First-principles data

Formula	Theory	Remark	Amorphous limit of thermal conductivity (Cahill–Pohl) at room temperature [W/(m·K)]	High-temperature amorphous limit of thermal conductivity (Cahill–Pohl) [W/(m·K)]	Longitudinal speed of sound [km/s]	Shear wave velocity [km/s]
amorphous Al75Ti25 oxide	r²SCAN+rVV10	a learned potential made the glass	1.4	1.8	7.67	4.14
non-crystalline Si52C23H25 (at.%, mass density 2.187 g cm⁻³)	r²SCAN+rVV10	a learned potential made the glass	1.3	1.7	7.63	4.61
non-crystalline (Nb2O5)0.736(La2O3)0.075(Ta2O5)0.075(SiO2)0.113	r²SCAN+rVV10	a learned potential made the glass	0.78	0.84	4.31	2.38
non-crystalline (SiO2)0.614(Li2O)0.205(GeO2)0.181	r²SCAN+rVV10	a learned potential made the glass	1.1	1.2	5.65	3.23
non-crystalline Sn13Ge5Sb6Se76	r²SCAN+rVV10	a learned potential made the glass; its conductivities tend to be high	0.26	0.27	2.24	1.20
non-crystalline Sb16Te34Se50	r²SCAN+rVV10	a learned potential made the glass; its conductivities tend to be high	0.24	0.24	2.15	1.11
non-crystalline C78H22 (at.%, mass density 2.063 g cm⁻³)	r²SCAN+rVV10	a learned potential made the glass	1.9	3.4	11.0	6.40
non-crystalline (In2O3)0.396(ZnO)0.561(Ga2O3)0.043	r²SCAN+rVV10	a learned potential made the glass	0.90	1.0	4.97	2.47